When an O atom (neighbours Ga at 1.94 Å (which has 5 O), In at 2.08 Å (6 O), Zn at 2.12 Å (5 O), In at 2.39 Å (6 O); 2.18 Å from the defect) at an O vacancy (charge +2; the missing O was bonded to 1 In and 3 Zn; nearest metals Zn at 2.0 Å, Zn at 2.1 Å, In at 2.3 Å, Zn at 2.6 Å and In at 3.2 Å) in a-InGaZnO4 (broadening = 1 eV, energy calibrated to expt. ZnO peak) is calculated with r2SCAN with half a core hole (remark: not checked against measurements; a learned potential made the glass), the O K-edge absorption cross section at the 1st of 4 peaks is 1.38 Mb, the maximum cross-section σ_max of O K-edge absorption peak 2 of 4 is 0.62 Mb, the O K-edge XANES peak cross-section (peak 3 of 4) is 0.63 Mb and the O K-edge absorption cross section at the 4th of 4 peaks is 0.77 Mb.
We ran ωB97M-V//r2SCAN+rVV10 on MoCl5 adsorbed on the α-quartz SiO2 (0001) surface (9.7 geminal silanols nm⁻²) (associative (non-dissociative) adsorption at 0.70 nm⁻²) (remark: the same calculation in r2SCAN+rVV10 missed its lab check) and found that its energy of adsorption, negative when adsorption is favorable is -0.88 eV.